Simulation summary

When the Hf1 Ni1 Rh1 Sn1 (110) surface in F-43m (6.7 Å film) is calculated with r²SCAN+rVV10, the surface energy is 1.74 J/m2. When Al1 Hf2 Nb1 in Cmcm is calculated with DFT-PBEsol, the density of states within about 0.4 eV of the Fermi level is 0.933 states/eV per atom. When a copper-for-silver substitution (Cu_Ag) (site 1 of 2) in Ag6 In1 Sb1 in P-6m2 (1 in 18) is calculated with DFT-r2SCAN, the density of states within about 0.4 eV of the Fermi level is 0.279 states/eV per atom. When Ba1 Ca1 Si1 in Pnma is calculated with DFT-r2SCAN, the volume is 33.1 Å³/atom.